single Al atom adsorbed at an A-type, square-microfaceted step of Ir(111) by transition-state theory on r²SCAN+rVV10 (remark: this method missed its lab check on barriers) -> single-path hop rate of a step-attached adatom along the step foot at 25 °C 0.028 s⁻¹, single-path hop rate of a step-attached adatom along the step foot at 100 °C 23 s⁻¹, single-path hop rate of a step-attached adatom along the step foot at 250 °C 47000 s⁻¹, single-path hop rate of a step-attached adatom along the step foot at 400 °C 3.2e+06 s⁻¹
single Ru atom adsorbed at an A-type, square-microfaceted step of Pd(111) by transition-state theory on PBEsol (remark: the same calculation in r2SCAN+rVV10 missed its lab check on barriers; the adatom is metastable, as it's lower once it enters or rearranges the surface) -> single-path hop rate of a step-attached adatom along the step foot at 25 °C 2.2 s⁻¹, single-path hop rate of a step-attached adatom along the step foot at 100 °C 660 s⁻¹, single-path hop rate of a step-attached adatom along the step foot at 250 °C 430000 s⁻¹, single-path hop rate of a step-attached adatom along the step foot at 400 °C 1.6e+07 s⁻¹
Fe adatom at a close-packed Ni(100) step by transition-state theory on RPBE (remark: the same calculation in r2SCAN+rVV10 missed its lab check on barriers) -> single-path hop rate of a step-attached adatom along the step foot at 25 °C 480000 s⁻¹, single-path hop rate of a step-attached adatom along the step foot at 100 °C 1.2e+07 s⁻¹, single-path hop rate of a step-attached adatom along the step foot at 250 °C 4.7e+08 s⁻¹, single-path hop rate of a step-attached adatom along the step foot at 400 °C 3.5e+09 s⁻¹
single Bi atom adsorbed at an A-type, square-microfaceted step of Os(0001) by transition-state theory on r²SCAN+rVV10 (remark: this method missed its lab check on barriers) -> single-path hop rate of a step-attached adatom along the step foot at 25 °C 280 s⁻¹, single-path hop rate of a step-attached adatom along the step foot at 100 °C 27000 s⁻¹, single-path hop rate of a step-attached adatom along the step foot at 250 °C 5.2e+06 s⁻¹, single-path hop rate of a step-attached adatom along the step foot at 400 °C 9.5e+07 s⁻¹
a single Pt adatom at a B step (with a triangular microfacet) of Rh(111) by transition-state theory on r²SCAN+rVV10 with PBEsol's prefactor (remark: this method missed its lab check on barriers; the slab's magnetism may be an artefact) -> single-path hop rate of a step-attached adatom along the step foot at 25 °C 0.043 s⁻¹, single-path hop rate of a step-attached adatom along the step foot at 100 °C 23 s⁻¹, single-path hop rate of a step-attached adatom along the step foot at 250 °C 29000 s⁻¹, single-path hop rate of a step-attached adatom along the step foot at 400 °C 1.5e+06 s⁻¹
isolated Pd adatom at the B-type step (triangular microfacet) on Ti(0001) by transition-state theory on r²SCAN+rVV10 with PBEsol's prefactor (remark: this method missed its lab check on barriers) -> single-path hop rate of a step-attached adatom along the step foot at 25 °C 5.6e+10 s⁻¹
isolated Fe adatom at the B-type step (triangular microfacet) on Pt(111) by transition-state theory on RPBE with PBEsol's prefactor (remark: the same calculation in r2SCAN+rVV10 missed its lab check on barriers) -> single-path hop rate of a step-attached adatom along the step foot at 25 °C 1.2e+07 s⁻¹, single-path hop rate of a step-attached adatom along the step foot at 100 °C 1.4e+08 s⁻¹, single-path hop rate of a step-attached adatom along the step foot at 250 °C 2.2e+09 s⁻¹, single-path hop rate of a step-attached adatom along the step foot at 400 °C 1e+10 s⁻¹
a single Sb adatom at an A step (with a square microfacet) of Hf(0001) by transition-state theory on RPBE with PBEsol's prefactor (remark: the same calculation in r2SCAN+rVV10 missed its lab check on barriers; the slab's magnetism may be an artefact) -> single-path hop rate of a step-attached adatom along the step foot at 25 °C 1e+07 s⁻¹, single-path hop rate of a step-attached adatom along the step foot at 100 °C 1.2e+08 s⁻¹, single-path hop rate of a step-attached adatom along the step foot at 250 °C 1.8e+09 s⁻¹, single-path hop rate of a step-attached adatom along the step foot at 400 °C 8.4e+09 s⁻¹
isolated Bi adatom at the B-type step (triangular microfacet) on Al(111) by transition-state theory on RPBE with r²SCAN+rVV10's prefactor (remark: the same calculation in r2SCAN+rVV10 missed its lab check on barriers) -> single-path hop rate of a step-attached adatom along the step foot at 25 °C 4100 s⁻¹, single-path hop rate of a step-attached adatom along the step foot at 100 °C 200000 s⁻¹, single-path hop rate of a step-attached adatom along the step foot at 250 °C 1.6e+07 s⁻¹, single-path hop rate of a step-attached adatom along the step foot at 400 °C 1.9e+08 s⁻¹